DFT results

the gas-phase dissociative ionization e⁻ + Ge(SH) → Ge⁺ + SH + 2 e⁻ / r²SCAN-D4//ωB97X-D3(BJ) (remark: not checked against measurements) / thermochemical threshold at 0 K: 11.39 eV
the gas-phase dissociative ionization e⁻ + ZrCl(OH) → Zr(OH) + Cl⁺ + 2 e⁻ / CCSD(T)//ωB97X-D3(BJ) (remark: not checked against measurements; a ground state's spin is unsure) / thermochemical threshold at 0 K: 17.93 eV
the gas-phase dissociative ionization e⁻ + PtBr(CO)2 → PtBr(CO) + CO⁺ + 2 e⁻ / PBE0-D3(BJ)//ωB97X-D3(BJ) (remark: not checked against measurements) / thermochemical threshold at 0 K: 15.17 eV
loss of Cl⁻ from IrCl3 on gas-phase electron attachment to leave neutral IrCl2 / r²SCAN-D4//ωB97X-D3(BJ) (remark: not checked against measurements) / thermochemical threshold at 0 K: -0.84 eV
gas-phase ion-pair formation e⁻ + TaCl5(py) → TaCl5⁻ + pyridine⁺ + e⁻, py: pyridine / B2GP-PLYP-D3(BJ)//ωB97X-D3(BJ) (remark: not checked against measurements) / thermochemical threshold at 0 K: 8.08 eV
gas-phase negative ion formation via e⁻ + SiHBr2I → SiHBrI⁻ + Br / CCSD(T)//ωB97X-D3(BJ) (remark: not checked against measurements) / thermochemical threshold at 0 K: 1.09 eV
gas-phase ion-pair formation e⁻ + BH2Me → BHMe⁺ + H⁻ + e⁻ / ωB97M-V//ωB97X-D3(BJ) (remark: not checked against measurements) / thermochemical threshold at 0 K: 10.55 eV
gas-phase dissociative ionization e⁻ + tmeda → CH2NMe2⁺ + CH2NMe2 + 2 e⁻, parent molecule: tetramethylethylenediamine / PBE0-D3(BJ)//ωB97X-D3(BJ) / thermochemical threshold at 0 K: 8.45 eV
dissociative electron capture by Rh(NH2) in the gas phase to form Rh⁻ and NH2 / B2GP-PLYP-D3(BJ)//ωB97X-D3(BJ) (remark: not checked against measurements; an atom's spin-orbit lowering may be too small) / thermochemical threshold at 0 K: 1.52 eV
gas-phase negative ion formation via e⁻ + RuO3F2 → RuO3F⁻ + F / B2GP-PLYP-D3(BJ)//ωB97X-D3(BJ) (remark: not checked against measurements) / thermochemical threshold at 0 K: -2.44 eV
O⁻ formation from gaseous CrO2Br2 by electron-induced ion-pair dissociation, leaving CrOBr2⁺ / CCSD(T)//ωB97X-D3(BJ) (remark: not checked against measurements; some of this molecule's thresholds have a large triples correction) / thermochemical threshold at 0 K: 13.26 eV
gas-phase ion-pair formation e⁻ + Zr(NH2)2(NMe2) → Zr(NH2)(NMe2)⁺ + NH2⁻ + e⁻ / CCSD(T)//ωB97X-D3(BJ) (remark: not checked against measurements) / thermochemical threshold at 0 K: 9.49 eV
gas-phase dipolar dissociation e⁻ + In(NH3) → NH3⁺ + In⁻ + e⁻ / PBE0-D3(BJ)//ωB97X-D3(BJ) (remark: not checked against measurements; an atom's spin-orbit lowering may be too small) / thermochemical threshold at 0 K: 9.94 eV
gas-phase dissociative electron attachment e⁻ + Nb(NMe2)5 → Nb(NMe2)4⁻ + NMe2 / PBE0-D3(BJ)//ωB97X-D3(BJ) (remark: not checked against measurements; a ground state's spin is unsure) / thermochemical threshold at 0 K: 2.30 eV
gas-phase dissociative electron attachment e⁻ + Rh(allyl)(CO)3 → Rh(CO)3 + allyl⁻ / PBE0-D3(BJ)//ωB97X-D3(BJ) (remark: not checked against measurements) / thermochemical threshold at 0 K: 1.81 eV
the gas-phase dissociative electron attachment e⁻ + AlCl3(thf) → AlCl2(thf)⁻ (as loosely held pieces) + Cl, thf: tetrahydrofuran / r²SCAN-D4//ωB97X-D3(BJ) (remark: not checked against measurements) / thermochemical threshold at 0 K: 4.05 eV